Calculated properties

compound	system	functional	remark	result
hydroxylated w-ZnO(0001) with a bridging OH coverage of 5.6 nm⁻²	surface Zn atom (bonded to 4 O; 1.3 Å below the adsorbate-free surface's top heavy atom; one of 2 alike) beside reacted HCl (split into Cl (on Zn) and H (on O)), areal coverage of 0.92 per square nanometer	r²SCAN on r²SCAN+rVV10 geometries	the slab has an unscreened polarization field; other products may be lower	ground-state QTAIM charge of Zn 1.28 e; Bader charge on Zn in the core-hole state, including the charge of the hole 1.85 e; range (max − min) of Zn 2p3/2 shifts over like atoms in the initial-state approximation 0.07 eV
individual B atom on the (100) surface of Pd	-	RPBE	not checked against measurements; the program warned about an electronic state; the slab's magnetism may be an artefact	adsorption energy relative to the free atom (negative = bound) -7.375 eV
gas-phase oxidative addition WCp2 + HBr → WHCp2Br	-	transition-state theory with Eckart tunneling on PBE0-D3(BJ)//ωB97X-D3(BJ)	the same calculation in ωB97M-V missed its lab check on rates; needs a change of spin, so may be far slower; may be far slower at low pressure; a path in another spin may be far faster; strong spin-orbit coupling is left out	log10 k (k in cm³ molecule⁻¹ s⁻¹, 100 °C, singlet path, high-pressure limit) -16.3; log10 k (k in cm³ molecule⁻¹ s⁻¹, 200 °C, singlet path, high-pressure limit) -15.7; log10 k (k in cm³ molecule⁻¹ s⁻¹, 300 °C, singlet path, high-pressure limit) -15.3; log10 k (k in cm³ molecule⁻¹ s⁻¹, 400 °C, singlet path, high-pressure limit) -14.9
GaP (gallium monophosphide)	O on the P site next to Zn on the Ga site, charge -1, spin 1/2, about Cs symmetry, nucleus: Zn with 1 O at 2.12 Å and 3 P at 2.38 to 2.40 Å, part of the defect, 3.61 Å from the atom with the most spin	PBEsol on HSE06 geometries	this charge is never the stable one; rough, as it's sensitive to the k-mesh; the isotropic part lacks core polarization	⁶⁷Zn Fermi contact parameter a 3.56 MHz; ⁶⁷Zn anisotropic hyperfine constant b (A∥ = a + 2b) 1.01 MHz